Calculated properties

When OH⁻-induced splitting of the Ge–N bond in the oxidized germanium nitride surface model GeF3-NH2 under aqueous conditions (microsolvated by 3 extra waters, 1 mol/L etchant, associative route) is calculated with r2SCAN-D4/SMD//B3LYP-D4 (remark: this method missed its lab check; the change with temperature is unreliable), the base-10 logarithm of the per-bond Eyring rate in s⁻¹ at 80 °C and an etchant concentration of 1 mol L⁻¹ is 5.7. When a 6-layer stack of WSe2 in AbA BcB CaC BcB CaC AbA stacking (sites lettered from the bottom, anions in capitals) is calculated with optB86b-vdW (remark: not checked against measurements), the in-plane lattice parameter a constrained to the monolayer value is 3.297 angstrom, the potential step (top vacuum minus bottom vacuum) is -152.3 mV and the out-of-plane 2D polarisation (positive upwards) is -1.348 pC/m. We ran r2SCAN on HSE06 geometries on the Al-N pair (Al_Zr–N_O) in ordered Hf0.5Zr0.5O2 (Pc) (polar orthorhombic phase, Hf and Zr in alternate (001) planes, charge -1, spin 1/2, on the O site with 1 Hf and 2 Zr at a mean 2.11 Å, about C1 symmetry, nucleus: Hf with 6 O at 2.02 to 2.32 Å and 1 N at 2.22 Å, 2.22 Å from the atom with the most spin) and found that its local spin population from Voronoi analysis is -0.005 electrons. When an extra O atom in amorphous NbN (mean over cells, at the most stable site) is calculated with r2SCAN (remark: a most stable site has a host atom moved to another place, and a lower one may have been missed; a learned potential made the glass), the distance from O to the nearest host atom is 2.11 angstrom and the number of nearest neighbors of O is 4.3. We ran PBEsol on the band of the O-H stretch of weakly hydrogen-bonded OH bonded to Si (one mode per cell) at the reacting site before the step O-H* + (O)2Hf(C5H5)(NMe2)* → (O)3Hf(C5H5)* + HNMe2 (earlier: HfCp(NMe2)3 binds at O-H and loses NMe2 as HNMe2, then the grafted group loses NMe2 as HNMe2 to another O-H) on amorphous SiO2 with 4.1 OH per nm² (1.5 nm² cell) (remark: one small patch, and a learned potential made the glass) and found that its average length of the bonds undergoing the stretching vibration is 0.977 angstrom. We ran r2SCAN on polar orthorhombic (Pca21) ZrO2 with Mg on 3.12% of the cation sites and Ta on 6.25% of the cation sites (stress-free, one quasi-random Zr29Ta2MgO64 cell, uniform polarization reversal through the tetragonal structure) (remark: the same calculation in r2SCAN+rVV10 missed its lab check; real films switch at far lower fields) and found that its homogeneous-switching coercive field from the path's steepest slope, forward is 8.7 MV/cm and its theoretical intrinsic coercivity from the steepest slope of the polarization-reversal path, backward is 9.7 MV/cm. When an In atom (bonded to 6 O; 3.73 Å from the defect) at an O vacancy (charge 0; the missing O was bonded to 3 Ga; nearest metals Ga at 1.4 Å, Ga at 1.7 Å, Ga at 2.8 Å, Ga at 3.1 Å and Ga at 3.3 Å) in amorphous In-Ga-O with In:Ga = 1:5 is calculated with r2SCAN (remark: not checked against measurements; a learned potential made the glass; includes a lasting rearrangement of the glass; with the core hole its sign may differ), the initial-state indium 1s core-electron binding energy minus its mean value in the film without defects is 0.08 eV and the defect-induced initial-state shift in the In 1s binding energy of the same atom is 0.09 eV. We ran r2SCAN+rVV10 on zb-BeO:Mg with Mg on 8.33% of cation sites (unstressed, disorder represented by a single Be44Mg4O48 quasirandom cell) (remark: not checked against measurements) and found that its E − E_wz is 22.1 meV per formula unit. We ran PBEsol on Ga in an interstitial position in θ-alumina (C2/m) (ground-state configuration along the migration path) (remark: a rival form or path lies close; not checked against measurements) and found that its relaxation volume at charge +3, Fermi level at the top of the valence band is 14.3 Å³ and its charge-state +3 relaxation volume, Fermi level pinned to the conduction band edge is 35.9 Å³. We ran r2SCAN+rVV10 on rescaled r2SCAN geometries on F bound to a monovacancy in zirconium (P63/mmc) (remark: not checked against measurements) and found that its log₁₀(N_vac/N_host) for a trapped F fraction of 0.5 at T = 100 °C is -8.3, its log₁₀(N_vac/N_host) for a trapped F fraction of 0.5 at T = 400 °C is -5.0 and its log₁₀(N_vac/N_host) for a trapped F fraction of 0.5 at T = 800 °C is -3.4. We ran B2GP-PLYP-D3(BJ)//ωB97X-D3(BJ) on the gas-phase dissociative ionization e⁻ + BCl2(iPr-amd) → BCl2 + iPr-amd⁺ (rearranged) + 2 e⁻ (iPr-amd: N,N'-diisopropylacetamidinato) (remark: not checked against measurements) and found that its thermochemical threshold at 0 K is 10.86 eV. We ran LAK on r2SCAN geometries on an O atom (bonded to 1 Ga and 2 Zn; to 1 In, 1 Ga and 1 Zn without the defect; 2.75 Å from the defect) at an O vacancy holding one H (charge -1; as H on metal; the missing O was bonded to 2 In and 2 Zn; nearest metals Zn at 1.8 Å, In at 1.9 Å, In at 1.9 Å, Zn at 2.5 Å and Zn at 3.1 Å) in amorphous oxide with a metal composition of In:Ga:Zn = 5:1:6 (remark: such values missed their lab check; a learned potential made the glass; the structure isn't a minimum in HSE06; metals trap two of the electrons, and in HSE06 such forms are almost never as stable as charge +1) and found that its ¹⁷O quadrupole coupling constant (C_Q) is 2.27 MHz. We ran r2SCAN on Sn diffusion by exchange with a vacancy in tantalum disilicide (P6222) (substitutional on the Si site, paired with V_Si) (remark: not checked against measurements) and found that its impurity–vacancy binding energy (positive if attractive) is 0.44 eV. When an isolated neutral Os–Hg atom pair (lowest state found, E(AB) − E(A) − E(B)) is calculated with scalar-relativistic Hartree-Fock (remark: not checked against measurements), the E_int at R = 1 Å is 343.1 eV and the E_int at R = 1.1 Å is 217.9 eV. We ran RPBE//r2SCAN+rVV10 on the reaction 1/2 O2(g) → O(surface) on O-covered Ir(111) at a coverage of 7.9 O atoms/nm², starting from the clean surface (0.76 nm² surface cell) (remark: r2SCAN+rVV10 missed its lab check) and found that its average reaction energy from zero to this coverage is -1.21 eV and its average reaction energy from 5.2 per nm² to this coverage is -0.96 eV. When an ordered alloy with Zr substituting for 1 of 16 W atoms in tungsten (Im-3m) (W15Zr (Pm-3m), neutral cell, [100] uniaxial tension with lateral and shear stresses relaxed) is calculated with RPBE (remark: not checked against measurements; earlier instabilities weren't tested), the theoretical tensile strength, taken at the first true-stress peak is 26.4 GPa, the critical engineering strain ε_c at peak tensile stress is 15 % and the relative change in theoretical tensile strength σ_th vs. the pure host is -3.6 %.